Computed values

| Compound | Space group | Case | Theory | Strain energy per atom [meV per atom] | Applied uniaxial stress (σ > 0 for tension) [GPa] |
|---|---|---|---|---|---|
| Sr2Mg3O5 | Immm, No. 71 | +1.6% uniaxial strain along [001], other dimensions held | rigid-ion Morse (force field) | 2.155 | 3.219 |